Computed values

Formula  Space group  System  Theory  Remark  Result
Ga in Si(001) (strain +4%, Δμ_Br = −0.72 eV)  -  -  VASP (PBE)  -  surface free energy 0.970 J/m²; clearing chemical potential -0.990 eV; distance from a phase boundary 0.20 eV; E_seg -0.837 eV
HfO2: polar orthorhombic HfO2 with 1 O and 2 Ti added, and 2 Hf removed, in charge state −2, structure ee0a83  -  -  Ours   (PBEsol)  -  energy relative to the starting structure -0.26 eV
Pt2In2Sn  P63/mmc, no. 194  -  r²SCAN  -  net magnetic moment μ 0.00 μB/atom
GaSe containing 10^17.85 Zn atoms/cm³, grown at 850 °C and anion richness 0.8 (0 = anion-poor, 1 = anion-rich)  -  -  Ours   (r²SCAN)  -  log₁₀(p/cm⁻³) 17.19; decimal logarithm of the compensation charge density in cm⁻³ 14.47; supersaturation (μ − μ_sat) -0.288 eV
GaAs containing 10^18 Zn atoms/cm³, grown at 520 °C and anion richness 0.5 (0 = anion-poor, 1 = anion-rich)  -  -  VASP (PBEsol)  an upper limit  decimal logarithm of the compensation charge density in cm⁻³ 12
K7NaSc8Cl16F16  Fmm2  (010) surface  r²SCAN  -  surface energy γ 0.42 J/m²
Pb(AsF6)F3  C2/c, no. 15  -  HSE  -  computed minimum direct band gap 2.48 eV
TlScO2  Pmmn  -  HSE  -  computed minimum direct band gap 0.96 eV
grossite (CaAl4O7)  -  -  GGA-PBEsol  -  net magnetic moment μ 0.00 μB/atom
ThNI(0001) slab  R-3m, no. 166  -  band alignment in G0W0 (on r²SCAN's bands)  -  G₀W₀ ionisation potential (IP) 6.74 eV; one-shot GW electron affinity at the most stable facet 3.67 eV
PbCdTeO6  P312, no. 149  -  an optimally tuned hybrid (PBE-based, with a spin-orbit correction)  -  computed energy difference ΔE_g between the smallest direct and fundamental band gaps using the optimally tuned (OT) hybrid 0.40 eV
PbZrSi2O8  Pmma  (100) surface  r²SCAN+rVV10  -  semilocal ionisation potential IP = E_vac − E_V 8.18 eV; E_vac − E_CBM (semilocal DFT) 6.28 eV